{"formula": "GaAl3Ge4As4O24", "sg": "Cmm2", "case": "(110) surface", "xc": "band alignment in G0W0 (on r2SCAN's bands)", "E_vac − E_VBM at the G0W0 level [eV]": 10.15, "G0W0 electron affinity [eV]": 5.53}
{"formula": "Ag2Nb3O7F3", "sg": "P21", "case": "(100) surface", "xc": "band alignment in G0W0 (on r2SCAN's bands)", "E_vac − E_VBM at the G0W0 level [eV]": 9.34, "G0W0 electron affinity [eV]": 6.09}
{"formula": "Ruddlesden–Popper Sr₃Ti₂O₇", "case": "(001) surface", "xc": "G0W0@r2SCAN, with the vacuum from r2SCAN", "E_vac − E_VBM at the G0W0 level [eV]": 4.87, "G0W0 electron affinity [eV]": 1.03}
{"formula": "bixbyite Sc₂O₃", "case": "(111) surface", "xc": "band alignment in G0W0 (on r2SCAN's bands)", "E_vac − E_VBM at the G0W0 level [eV]": 7.92, "electron affinity χ of the lowest-energy surface from G_0W_0 [eV]": 1.44}
{"formula": "rhombohedral In₃Ga₄O₉(AsO₄)", "sg": "R3̄", "case": "(0001) surface", "xc": "band alignment in G0W0 (on r2SCAN's bands)", "E_vac − E_VBM at the G0W0 level [eV]": 11.03, "electron affinity χ of the lowest-energy surface from G_0W_0 [eV]": 7.71}
{"formula": "Ga3SbO6F2", "sg": "P-31c", "case": "(0001) surface", "xc": "band alignment in G0W0 (on r2SCAN's bands)", "E_vac − E_VBM at the G0W0 level [eV]": 12.30, "electron affinity χ of the lowest-energy surface from G_0W_0 [eV]": 6.79}
{"formula": "tsumgallite (GaO(OH))", "case": "(010) surface", "xc": "band alignment in G0W0 (on r2SCAN's bands)", "E_vac − E_VBM at the G0W0 level [eV]": 9.43, "electron affinity χ of the lowest-energy surface from G_0W_0 [eV]": 2.99}
{"formula": "monoclinic CsAlSi₃P₄", "sg": "P2₁/m", "case": "(001) surface", "xc": "band alignment in G0W0 (on r2SCAN's bands)", "E_vac − E_VBM at the G0W0 level [eV]": 2.35, "electron affinity χ of the lowest-energy surface from G_0W_0 [eV]": -0.09}
{"formula": "monoclinic WMoO₆", "sg": "P2₁/c", "case": "(001) surface", "xc": "band alignment in G0W0 (on r2SCAN's bands)", "E_vac − E_VBM at the G0W0 level [eV]": 9.19, "electron affinity χ of the lowest-energy surface from G_0W_0 [eV]": 5.92}
{"formula": "orthorhombic BeAu₂O₃(OH)F", "sg": "Cmcm", "case": "(010) surface", "xc": "band alignment in G0W0 (on r2SCAN's bands)", "E_vac − E_VBM at the G0W0 level [eV]": 9.63, "electron affinity χ of the lowest-energy surface from G_0W_0 [eV]": 6.17}
{"formula": "InGeAsO6", "sg": "P321", "case": "(11-21) surface", "xc": "band alignment in G0W0 (on r2SCAN's bands)", "remark": "about 0.4 eV more on a face of like energy", "E_vac − E_VBM at the G0W0 level [eV]": 9.48, "electron affinity χ of the lowest-energy surface from G_0W_0 [eV]": 5.18}
{"formula": "tetragonal BaPr₂Sc₂O₇", "sg": "P4₂/mnm", "case": "(001) surface, against: Si", "xc": "band alignment in G0W0 (on r2SCAN's bands)", "remark": "from the mean of two faces 1.4 eV apart; 4f levels left out", "E_vac − E_VBM at the G0W0 level [eV]": 5.75, "G0W0 electron affinity [eV]": -0.21, "G0W0 electron injection barrier from Si at the most stable facet [eV]": 4.82, "VBO relative to Si (G_0W_0, lowest-energy facet, positive for a VBM below that of Si) [eV]": -0.19, "minimum band offset relative to Si (G0W0) [eV]": -0.19}
{"formula": "orthorhombic Zn₃IO₅F₃", "sg": "Cmmm", "case": "(010) surface", "xc": "band alignment in G0W0 (on r2SCAN's bands)", "E_vac − E_VBM at the G0W0 level [eV]": 9.62, "electron affinity χ of the lowest-energy surface from G_0W_0 [eV]": 6.65}
{"formula": "monoclinic Li₂MgB₄C₄", "sg": "P2/c", "case": "(100) surface", "xc": "band alignment in G0W0 (on r2SCAN's bands)", "E_vac − E_VBM at the G0W0 level [eV]": 2.84, "electron affinity χ of the lowest-energy surface from G_0W_0 [eV]": 0.82}
{"formula": "orthorhombic InHF₂", "sg": "Pnma", "case": "(100) surface", "xc": "band alignment in G0W0 (on r2SCAN's bands)", "E_vac − E_VBM at the G0W0 level [eV]": 9.12, "electron affinity χ of the lowest-energy surface from G_0W_0 [eV]": 4.41}
{"formula": "BeCO3", "sg": "P4122", "case": "(114) surface", "xc": "band alignment in G0W0 (on r2SCAN's bands)", "E_vac − E_VBM at the G0W0 level [eV]": 11.72, "G0W0 electron affinity [eV]": 1.53}